Crystal & System & Method & Remark & Core-level Ti 2p3/2 binding energy (from the Fermi level, calibrated to one measured line) [eV] \\
\hline
TiN(100) (clean surface) & surface Ti atom (bonded to 5 N and H; 0.1 Å below the adsorbate-free surface's top heavy atom; one of 2 alike) beside intact adsorbed SiH2, coverage 0.86 per nm² & PBEsol ΔSCF on r2SCAN+rVV10 geometries & its lab check passed, but had no case like this; its calibration, in a metal, may not carry over & 454.78 \\